DFT results

YIn₂AlSe₆ (C2/c) was studied in r2SCAN+rVV10, where its electrons per atom (filled shells, Y 4d) equals 1.6, its electrons per atom (filled shells, In 5s) equals 1.0, its band centre from the valence band top (filled shells, In 5s) equals -5.85 eV, its electrons per atom (filled shells, In 5p) equals 1.5, its electrons per atom (filled shells, Al 3p) equals 1.7 and its electrons per atom (filled shells, Se 4p) equals 4.6. C₁₈H₁₀Ca₂CuO₁₄ (P-1) was studied in r2SCAN+rVV10, where its electrons per atom (filled shells, O 2p) equals 4.8 and its band centre from the valence band top (filled shells, O 2p) equals -3.46 eV.